DFT results

Li5Zn2Ge2 (P-3m1) / r2SCAN meta-GGA / G-modulus: 44 GPa / Young's modulus E: 102 GPa
orthorhombic cesium tin iodide (Pnma) / r2SCAN meta-GGA / density: 4.61 g/cm3 / E$_{compound}$ − E$_{competing}$ phases: -18 meV atom⁻¹ / atomization energy per atom: 2.60 eV/atom
orthorhombic KSr$_{23}$Zr$_4$O$_{32}$ (Cmmm) / r2SCAN0 / calculated energy band gap: 0.00 eV
hexagonal Nb$_3$S$_4$ (P6$_3$/m) / r2SCAN meta-GGA / G-modulus: 52 GPa / Young's modulus E: 133 GPa
monoclinic In$_5$P$_3$Te$_3$ (Cm) / HSE06 hybrid DFT / ΔE$_f$: -0.35 eV/atom
Ta7Fe6 (R-3m), (0001) surface / r2SCAN meta-GGA (remark: on the Ta side of (0001), with the saddle 0.63 eV below the gas) / ΔE‡_diss from H$_2$O(g) (r²SCAN): 0.00 eV
orthorhombic CBTSe (Ama2) / r2SCAN+rVV10 / G-modulus: 23 GPa / Young's modulus E: 58 GPa
cubic Lu$_3$Sb$_5$O$_{12}$(100) (I$\bar{4}$3m) / r2SCAN meta-GGA / surface formation energy: 1.02 J/m^2
orthorhombic SrPdAl (Pbcm) / r2SCAN meta-GGA / bulk modulus B: 56 GPa
cubic Hf$_2$RuOs(211) (Fm$\bar{3}$m) / r2SCAN meta-GGA / surface formation energy: 2.91 J/m^2
orthorhombic lanthanum yttrium oxide (Ibca) / r2SCAN meta-GGA / atomic volume: 16.6 Å^3/atom
orthorhombic BeHf$_6$N$_4$(110) (Cmcm) / r2SCAN meta-GGA / work function φ: 3.39 eV